{"formula": "gaseous La(NH2)(OEt)2", "case": "name: amidodiethoxolanthanum", "xc": "ωB97X-D3(BJ)", "ZPVE [eV]": 4.429}
{"formula": "gaseous Ag(MeCp)⁺", "case": "doublet, cation of: (methylcyclopentadienyl)silver", "xc": "ωB97X-D3(BJ)", "ZPVE [eV]": 2.983}
{"formula": "gaseous W(vtms)(CO)4", "case": "name: tetracarbonyl(vinyltrimethylsilane)tungsten", "xc": "ωB97X-D3(BJ)", "ZPVE [eV]": 5.181}
{"formula": "gaseous Ni(OH)(dmap)⁻", "case": "doublet, anion of: (1-dimethylamino-2-propoxo)(hydroxo)nickel", "xc": "ωB97X-D3(BJ)", "ZPVE [eV]": 4.989}
{"formula": "gaseous Zr(NHMe)(NMe2)3⁻", "case": "doublet, anion of: tris(dimethylamido)(methylamido)zirconium", "xc": "ωB97X-D3(BJ)", "remark": "the ion is at best metastable", "ZPVE [eV]": 8.011}
{"formula": "gaseous Zr(NCO)(NMe2)3", "case": "name: tris(dimethylamido)(isocyanato)zirconium", "xc": "ωB97X-D3(BJ)", "ZPVE [eV]": 7.050}
{"formula": "gaseous PtMe3(NH2)⁻", "case": "doublet, anion of: amidotrimethylplatinum", "xc": "ωB97X-D3(BJ)", "ZPVE [eV]": 3.589}